Computed values

[PBEsol ΔSCF on HSE06 geometries] amorphous Al2O3 on the (-201) surface of β-Ga2O3, Ga atom (bonded to 4 O at 1.77 to 2.08 Å; 5.0 Å from the defect's centre; 0.1 Å into the β-Ga2O3 from the interface) at an O vacancy with added H (charge +3; 4.6 Å into the β-Ga2O3 from the interface) in a stack (remark: atoms' shifts narrowly missed their lab check; one small model of the interface; the glass has partly ordered; includes a wider rearrangement of the stack; atoms move off their sites; the passivant doesn't stay bonded at the defect): core-level Ga 2p binding-energy shift (relative to the same atom without the defect) = 1.19 eV, initial-state part of the Ga 2p shift (relative to the same atom without the defect) = 1.25 eV, final-state (screening) part of the Ga 2p shift (relative to the same atom without the defect) = -0.06 eV
[HSE06 ΔSCF on r2SCAN geometries] amorphous indium gallium zinc oxide with an atomic ratio of In:Ga:Zn = 3:1:2, Ga atom (neighbours O at 1.83, 1.84, 1.87 and 1.89 Å; nearest metal Ga at 2.78 Å), melt-quench model no. 6, without defects (remark: not checked against measurements; a learned potential made the glass): core-level Ga 2p binding-energy shift (relative to its element's mean in the defect-free film) = 0.10 eV
[HSE06 ΔSCF on r2SCAN geometries] zinc-blende GaAs in F-43m, O on As's site next to Si on As's site, charge 0, atom: Ga with 1 Si at 2.34 Å and 2 As at 2.41 to 2.42 Å, 2.3 Å from the defect (remark: such values missed their lab check, which had only other elements; one k-point can split like atoms by about 0.3 eV): core-level Ga 2p binding-energy shift (relative to the perfect crystal) = 0.18 eV
[HSE06 ΔSCF] amorphous Al2O3 film on amorphous InGaZnO4, Ga atom (bonded to 3 O at 1.78 to 1.95 Å and 1 N at 1.93 Å; bonded to the added N; 4.1 Å into the amorphous InGaZnO4 from the interface) at an O vacancy with added N (charge +2; spin moment 1 μB; 2.6 Å into the amorphous InGaZnO4 from the interface) in a stack (remark: atoms' shifts narrowly missed their lab check; one small model of the interface; the mean of any spin-split line; includes a wider rearrangement of the stack; atoms move off their sites): core-level Ga 2p binding-energy shift (relative to the mean line inside the amorphous InGaZnO4 without the defect) = 0.30 eV
[r2SCAN ΔSCF] amorphous indium gallium zinc oxide with an atomic ratio of In:Ga:Zn = 1:3:2, Ga atom (with a share of the trapped electrons; neighbours O at 1.85, 1.89 and 1.97 Å; nearest metal In at 2.64 Å; 1.71 Å from the defect) at an O vacancy (charge 0; the missing O was bonded to 3 In and 1 Ga; nearest metals Ga at 1.7 Å, In at 2.2 Å, In at 2.5 Å, In at 2.6 Å and Zn at 3.1 Å) (remark: not checked against measurements; a learned potential made the glass): core-level Ga 2p binding-energy shift (relative to its element's mean in the defect-free film) = -0.77 eV
[HSE06 ΔSCF on r2SCAN geometries] amorphous InGaZnO4, Ga atom (with a share of the trapped electrons; neighbours O at 1.89, 1.90 and 1.99 Å; nearest metal Zn at 2.58 Å; 1.32 Å from the defect) at an O vacancy (charge 0; the missing O was bonded to 2 Ga and 1 Zn; nearest metals Ga at 1.3 Å, Zn at 1.9 Å, Ga at 2.5 Å, Ga at 3.1 Å and Zn at 3.4 Å) (remark: not checked against measurements; a learned potential made the glass): core-level Ga 2p binding-energy shift (relative to its element's mean in the defect-free film) = -0.97 eV
[PBEsol ΔSCF on r2SCAN geometries] wurtzite GaN in P63mc, Zn on Ga's site next to a vacancy of N, charge +2, atom: Ga with 3 N at 1.87 Å, 2.3 Å from the defect (remark: such values missed their lab check, which had only other elements): core-level Ga 2p binding-energy shift (relative to the perfect crystal) = 1.58 eV
[LAK ΔSCF on r2SCAN geometries] indium gallium oxide (amorphous, 1 In per 5 Ga), Ga atom (neighbours O at 1.86, 1.87 and 1.89 Å; H at 1.64 Å; nearest metal Ga at 3.22 Å; 1.64 Å from the defect) at an O vacancy holding two H (charge +2; as one H on metal and a hydroxyl; the missing O was bonded to 1 In and 3 Ga; nearest metals Ga at 1.9 Å, Ga at 2.2 Å, Ga at 2.3 Å, In at 2.5 Å and Ga at 3.6 Å) (remark: not checked against measurements; a learned potential made the glass; without the cell's charged background, about 0.2 eV higher per unit of positive charge): core-level Ga 2p binding-energy shift (relative to its element's mean in the defect-free film) = 0.51 eV
[LAK ΔSCF on r2SCAN geometries] amorphous indium gallium zinc oxide with an atomic ratio of In:Ga:Zn = 1:3:6, Ga atom (neighbours O at 1.83, 1.88 and 1.94 Å; H at 1.57 Å; nearest metal Zn at 3.04 Å; 1.57 Å from the defect) at an O vacancy holding one H (charge -1; as H on metal; the missing O was bonded to 1 Ga and 3 Zn; nearest metals Zn at 1.4 Å, Zn at 1.4 Å, Zn at 1.6 Å, Zn at 3.4 Å and Zn at 3.4 Å) (remark: not checked against measurements; a learned potential made the glass; metals trap two of the electrons, and in HSE06 such forms are almost never as stable as charge +1; without the cell's charged background, about 0.2 eV higher per unit of positive charge): core-level Ga 2p binding-energy shift (relative to its element's mean in the defect-free film) = -0.27 eV
[LAK ΔSCF on r2SCAN geometries] amorphous indium gallium zinc oxide with an atomic ratio of In:Ga:Zn = 5:1:6, Ga atom (neighbours O at 1.85, 1.86 and 1.87 Å; H at 1.63 Å; nearest metal In at 3.02 Å; 1.63 Å from the defect) at an O vacancy holding one H (charge +1; as H on metal; the missing O was bonded to 1 In, 1 Ga and 1 Zn; nearest metals Zn at 1.8 Å, Ga at 2.0 Å, In at 2.7 Å, Zn at 3.3 Å and Zn at 3.4 Å) (remark: not checked against measurements; a learned potential made the glass; without the cell's charged background, about 0.2 eV higher per unit of positive charge): core-level Ga 2p binding-energy shift (relative to its element's mean in the defect-free film) = 0.13 eV
[r2SCAN ΔSCF] amorphous indium gallium zinc oxide with an atomic ratio of In:Ga:Zn = 1:2:1, Ga atom (with a share of the trapped electrons; neighbours O at 2.02, 2.06 and 2.12 Å; nearest metal Ga at 2.85 Å; 3.99 Å from the defect) at interstitial H (charge -1; as a hydroxyl; nearest metals Zn at 2.4 Å, Ga at 2.5 Å, Zn at 2.6 Å, Ga at 2.7 Å and Zn at 2.7 Å) (remark: not checked against measurements; a learned potential made the glass; it may ionize in a larger cell; metals trap two of the electrons, and in HSE06 such forms are almost never as stable as charge +1; without the cell's charged background, about 0.2 eV higher per unit of positive charge): core-level Ga 2p binding-energy shift (relative to its element's mean in the defect-free film) = -1.01 eV
[r2SCAN ΔSCF on HSE06 geometries] pseudomorphic Al0.25Ga0.75N on GaN(0001), Ga atom (bonded to 4 N at 1.92 to 1.95 Å; 3.8 Å from the defect's centre; 4.2 Å into the GaN from the interface at the N face (000-1) of GaN) at interstitial H (charge -1; 5.5 Å into the GaN from the interface at the Ga face (0001) of GaN) in a stack (remark: atoms' shifts narrowly missed their lab check; one small model of the interface; the alloy is an ordered stand-in): core-level Ga 2p binding-energy shift (relative to the mean line inside the GaN without the defect) = -0.46 eV
[LAK ΔSCF on r2SCAN geometries] amorphous In-Ga oxide (In:Ga = 1:1), Ga atom (with a share of the trapped electrons; neighbours O at 1.86, 1.88 and 2.01 Å; nearest metal In at 2.70 Å; 1.6 Å from the defect) at an O vacancy (charge 0; the missing O was bonded to 1 In and 2 Ga; nearest metals Ga at 1.6 Å, In at 1.6 Å, Ga at 2.7 Å, Ga at 3.0 Å and In at 3.2 Å) (remark: not checked against measurements; a learned potential made the glass): core-level Ga 2p binding-energy shift (relative to its element's mean in the defect-free film) = -1.10 eV
[r2SCAN ΔSCF] amorphous In-Ga oxide (In:Ga = 3:1), Ga atom (neighbours O at 1.87, 1.91, 1.98, 1.99 and 2.02 Å; nearest metal Ga at 3.03 Å), defect-free, quenched sample 1 (remark: not checked against measurements; a learned potential made the glass): core-level Ga 2p binding-energy shift (relative to its element's mean in the defect-free film) = -0.19 eV
[HSE06 ΔSCF on r2SCAN geometries] amorphous Ga2O3, Ga atom (neighbours O at 1.84, 1.91, 1.97 and 2.01 Å; H at 1.71 Å; nearest metal Ga at 2.85 Å; 1.71 Å from the defect) at an O vacancy holding two H (charge +2; as one H on metal and a hydroxyl; the missing O was bonded to 3 Ga; nearest metals Ga at 1.8 Å, Ga at 1.9 Å, Ga at 2.4 Å, Ga at 3.1 Å and Ga at 3.5 Å) (remark: not checked against measurements; a learned potential made the glass; without the cell's charged background, about 0.2 eV higher per unit of positive charge): core-level Ga 2p binding-energy shift (relative to its element's mean in the defect-free film) = 0.52 eV
[PBEsol ΔSCF on r2SCAN geometries] HfZrO4 in Pc, fluorine-gallium pair (F_{O}–Ga_{Hf}), polar orthorhombic phase, Hf and Zr in alternate (001) planes, charge 0, on the O site with 2 Hf at 2.04 to 2.13 Å and 1 Zr at 2.17 Å, atom: Ga with 6 O at 1.91 to 2.44 Å and 1 F at 2.42 Å, part of the defect (remark: such values missed their lab check, which had only other elements): core-level Ga 2p binding-energy shift (relative to Ga on Hf's site at charge -1) = 0.30 eV
[PBEsol ΔSCF on r2SCAN geometries] rutile SnO2, gallium-antimony pair (Ga_{Sn}–Sb_{Sn}), charge 0, atom: Ga with 6 O at 1.99 to 2.08 Å, part of the defect (remark: such values missed their lab check, which had only other elements): core-level Ga 2p binding-energy shift (relative to Ga on Sn's site at charge -1) = 0.51 eV
[LAK ΔSCF on r2SCAN geometries] amorphous Ga-Zn oxide (Ga:Zn = 2:1), Ga atom (neighbours O at 1.81, 1.84, 1.86 and 1.90 Å; nearest metal Zn at 2.83 Å), defect-free, quenched sample 1 (remark: not checked against measurements; a learned potential made the glass): core-level Ga 2p binding-energy shift (relative to its element's mean in the defect-free film) = -0.22 eV
[HSE06 ΔSCF on r2SCAN geometries] amorphous indium gallium zinc oxide with an atomic ratio of In:Ga:Zn = 2:1:1, metal with a share of the trapped electrons at an O vacancy (charge 0) (remark: not checked against measurements; a learned potential made the glass; some sites may ionize in a larger cell): core-level Ga 2p binding-energy shift (relative to its element's mean in the defect-free film, mean over 16 sites where that is Ga) = -0.28 eV, core-level Ga 2p binding-energy shift (relative to its element's mean in the defect-free film, lowest of 16 sites where that is Ga) = -0.59 eV, core-level Ga 2p binding-energy shift (relative to its element's mean in the defect-free film, highest of 16 sites where that is Ga) = 0.09 eV, scatter (1σ) of the core-level Ga 2p binding-energy shift (over 16 sites where that is Ga) = 0.20 eV, core-level Zn 2p binding-energy shift (relative to its element's mean in the defect-free film, mean over 5 sites where that is Zn) = 0.18 eV, core-level Zn 2p binding-energy shift (relative to its element's mean in the defect-free film, lowest of 5 sites where that is Zn) = -0.19 eV
[r2SCAN ΔSCF on HSE06 geometries] amorphous HfO2 film on amorphous In3GaZn2O8, Ga atom (bonded to 6 O at 1.95 to 2.05 Å; 4.0 Å into the amorphous In3GaZn2O8 from the interface) in a stack (remark: atoms' shifts narrowly missed their lab check; one small model of the interface): core-level Ga 2p binding-energy shift (relative to the mean line inside the amorphous In3GaZn2O8) = 0.05 eV
[PBEsol ΔSCF on HSE06 geometries] amorphous SiO2 on the (-201) surface of β-Ga2O3, Ga atom (bonded to 4 O at 1.81 to 1.94 Å; 0.6 Å into the β-Ga2O3 from the interface) in a stack (remark: atoms' shifts narrowly missed their lab check; one small model of the interface): core-level Ga 2p binding-energy shift (relative to the mean line inside the β-Ga2O3) = 0.20 eV, initial-state part of the Ga 2p shift (relative to the mean line inside the β-Ga2O3) = 0.15 eV, final-state (screening) part of the Ga 2p shift (relative to the mean line inside the β-Ga2O3) = 0.05 eV
[r2SCAN ΔSCF on HSE06 geometries] GaN(0001)–HfO2 interface structure, Ga atom (bonded to 4 N at 1.93 to 2.02 Å; 1.6 Å into the GaN from the interface at the N face (000-1) of GaN) in a stack (remark: atoms' shifts narrowly missed their lab check; one small model of the interface): core-level Ga 2p binding-energy shift (relative to the mean line inside the GaN) = -0.06 eV
[r2SCAN ΔSCF] amorphous In-Ga-Zn oxide (In:Ga:Zn = 3:1:1), Ga atom (neighbours O at 1.86, 1.90, 1.97 and 2.03 Å; H at 1.67 Å; nearest metal Zn at 2.94 Å; 1.67 Å from the defect) at an O vacancy holding two H (charge +2; as one H on metal and a hydroxyl; the missing O was bonded to 3 In and 1 Ga; nearest metals Ga at 1.7 Å, In at 2.3 Å, In at 2.6 Å, In at 2.9 Å and In at 3.3 Å) (remark: not checked against measurements; a learned potential made the glass; without the cell's charged background, about 0.2 eV higher per unit of positive charge): core-level Ga 2p binding-energy shift (relative to its element's mean in the defect-free film) = 0.15 eV
[r2SCAN ΔSCF] amorphous indium gallium zinc oxide with an atomic ratio of In:Ga:Zn = 1:1:2, Ga atom (with a share of the trapped electrons; neighbours O at 1.85, 1.90 and 1.93 Å; nearest metal Ga at 2.47 Å; 1.4 Å from the defect) at an O vacancy (charge 0; the missing O was bonded to 2 Ga and 1 Zn; nearest metals Ga at 1.4 Å, Ga at 1.4 Å, Zn at 2.1 Å, In at 3.1 Å and Zn at 3.2 Å) (remark: not checked against measurements; a learned potential made the glass): core-level Ga 2p binding-energy shift (relative to its element's mean in the defect-free film) = -0.45 eV